diffusion Monte Carlo on cohesion (with LDA's fixed nodes, against r2SCAN) run on AlLiB₄C₄ in P6₃mc, hexagonal finished: correction by diffusion Monte Carlo to the cohesive energy = -0.08 eV per atom
diffusion Monte Carlo on cohesion (with LDA's fixed nodes, against r2SCAN+rVV10) run on Al(H2PO4)3 in R3c finished: correction by diffusion Monte Carlo to the cohesive energy = -0.03 eV per atom
diffusion Monte Carlo on cohesion (with LDA's fixed nodes, against r2SCAN) run on Ba₂SiP₄ in I4̄2d, tetragonal finished: correction by diffusion Monte Carlo to the cohesive energy = -0.09 eV per atom
diffusion Monte Carlo on cohesion (with LDA's fixed nodes, against r2SCAN+rVV10) run on bromine pentafluoride in Pnma, orthorhombic finished: correction by diffusion Monte Carlo to the cohesive energy = -0.29 eV per atom
diffusion Monte Carlo on cohesion (with LDA's fixed nodes, against r2SCAN) run on CaSrS₂ in I4₁/amd, tetragonal finished: correction by diffusion Monte Carlo to the cohesive energy = -0.09 eV per atom
diffusion Monte Carlo on cohesion (with LDA's fixed nodes, against r2SCAN) run on Ca5As8 in C2/m finished: correction by diffusion Monte Carlo to the cohesive energy = -0.13 eV per atom
diffusion Monte Carlo on cohesion (with LDA's fixed nodes, against r2SCAN) run on Cs2SiH6 in Fm-3m finished: correction by diffusion Monte Carlo to the cohesive energy = 0.06 eV per atom
diffusion Monte Carlo on cohesion (with LDA's fixed nodes, against r2SCAN) run on MgB2C2 in Cmce finished: correction by diffusion Monte Carlo to the cohesive energy = -0.12 eV per atom
diffusion Monte Carlo on cohesion (with LDA's fixed nodes, against r2SCAN) run on MgAl2O4 spinel in Fd-3m finished: correction by diffusion Monte Carlo to the cohesive energy = -0.06 eV per atom
diffusion Monte Carlo on cohesion (with LDA's fixed nodes, against r2SCAN) run on Cd₂CaCl₆ in P3̄1m, trigonal finished: correction by diffusion Monte Carlo to the cohesive energy = -0.08 eV per atom
diffusion Monte Carlo on cohesion (with LDA's fixed nodes, against r2SCAN) run on BeMgSe₂ in I4̄2d, tetragonal finished: correction by diffusion Monte Carlo to the cohesive energy = -0.08 eV per atom
diffusion Monte Carlo on cohesion (with LDA's fixed nodes, against r2SCAN) run on BC₈N in Cc, monoclinic finished: correction by diffusion Monte Carlo to the cohesive energy = -0.01 eV per atom
diffusion Monte Carlo on cohesion (with LDA's fixed nodes, against r2SCAN+rVV10) run on C₂N₂Se₂ in P2₁2₁2₁, orthorhombic finished: correction by diffusion Monte Carlo to the cohesive energy = -0.09 eV per atom
diffusion Monte Carlo on cohesion (with LDA's fixed nodes, against r2SCAN) run on B3AsO6 in R3 finished: correction by diffusion Monte Carlo to the cohesive energy = -0.04 eV per atom
diffusion Monte Carlo on cohesion (with LDA's fixed nodes, against r2SCAN) run on chalcopyrite BeCN2 in I-42d finished: correction by diffusion Monte Carlo to the cohesive energy = -0.07 eV per atom
diffusion Monte Carlo on cohesion (with LDA's fixed nodes, against r2SCAN) run on lithium borocarbide in P6₃/mmc, hexagonal finished: correction by diffusion Monte Carlo to the cohesive energy = -0.05 eV per atom
diffusion Monte Carlo on cohesion (with LDA's fixed nodes, against r2SCAN+rVV10) run on CaBr₂O₆ in P3̄, trigonal finished: correction by diffusion Monte Carlo to the cohesive energy = -0.27 eV per atom
diffusion Monte Carlo on cohesion (with LDA's fixed nodes, against r2SCAN) run on BaMg2Sb2 in P-3m1 finished: correction by diffusion Monte Carlo to the cohesive energy = -0.08 eV per atom
diffusion Monte Carlo on cohesion (with LDA's fixed nodes, against r2SCAN) run on Al2ZrO5 in Cmcm finished: correction by diffusion Monte Carlo to the cohesive energy = 0.01 eV per atom
diffusion Monte Carlo on cohesion (with LDA's fixed nodes, against r2SCAN) run on B₂AsP in I4̄2d, tetragonal finished: correction by diffusion Monte Carlo to the cohesive energy = -0.03 eV per atom
diffusion Monte Carlo on cohesion (with LDA's fixed nodes, against r2SCAN) run on Zr₃ScO₃N₃ in R3̄, rhombohedral finished: correction by diffusion Monte Carlo to the cohesive energy = 0.08 eV per atom
diffusion Monte Carlo on cohesion (with LDA's fixed nodes, against r2SCAN) run on wurtzite aluminum nitride finished: correction by diffusion Monte Carlo to the cohesive energy = 0.02 eV per atom
diffusion Monte Carlo on cohesion (with LDA's fixed nodes, against r2SCAN) run on Zr₂K₂Rb₄Se₂BrClF₈ in P4mm, tetragonal finished: correction by diffusion Monte Carlo to the cohesive energy = 0.05 eV per atom
diffusion Monte Carlo on cohesion (with LDA's fixed nodes, against r2SCAN) run on Be₄SiN₄ in Pmm2, orthorhombic finished: correction by diffusion Monte Carlo to the cohesive energy = -0.16 eV per atom
diffusion Monte Carlo on cohesion (with LDA's fixed nodes, against r2SCAN) run on Cs3BI6 in P3 finished: correction by diffusion Monte Carlo to the cohesive energy = 0.09 eV per atom
diffusion Monte Carlo on cohesion (with LDA's fixed nodes, against r2SCAN+rVV10) run on Na₂TeI₆ in P3̄1c, trigonal finished: correction by diffusion Monte Carlo to the cohesive energy = -0.11 eV per atom
diffusion Monte Carlo on cohesion (with LDA's fixed nodes, against r2SCAN) run on hexagonal tungsten bronze-type aluminium fluoride finished: correction by diffusion Monte Carlo to the cohesive energy = 0.05 eV per atom
diffusion Monte Carlo on cohesion (with LDA's fixed nodes, against r2SCAN) run on AlSbF₈ in C2/c, monoclinic finished: correction by diffusion Monte Carlo to the cohesive energy = 0.02 eV per atom
diffusion Monte Carlo on cohesion (with LDA's fixed nodes, against r2SCAN+rVV10) run on AlAsS₃ in C2/m, monoclinic finished: correction by diffusion Monte Carlo to the cohesive energy = -0.19 eV per atom
diffusion Monte Carlo on cohesion (with LDA's fixed nodes, against r2SCAN) run on stishovite (silica) in P4₂/mnm, tetragonal finished: correction by diffusion Monte Carlo to the cohesive energy = 0.04 eV per atom
diffusion Monte Carlo on cohesion (with LDA's fixed nodes, against r2SCAN+rVV10) run on Zr₂I₃Br in Pmn2₁, orthorhombic finished: correction by diffusion Monte Carlo to the cohesive energy = -0.07 eV per atom
diffusion Monte Carlo on cohesion (with LDA's fixed nodes, against r2SCAN) run on SiNF in Pca2₁, orthorhombic finished: correction by diffusion Monte Carlo to the cohesive energy = 0.10 eV per atom